First-principles data

Task: estimate the one-shot HSE06 on r²SCAN+rVV10 orbitals and geometries result for an unsupported 2-cation-layer (100) slab cleaved from ferroelectric o-HfO2 (Pca21) (c as the polar axis, lateral cell dimensions optimized, areas of the unrelaxed slab, no adsorbates) (remark: not checked against measurements; the film left that phase as it relaxed, and what it became depends on the search; the k-mesh can miss a band edge).
Answer: ionisation energy (mean of both faces) 9.54 eV, electron affinity (mean of both faces) 2.63 eV and calculated band gap (counting any surface states) 6.91 eV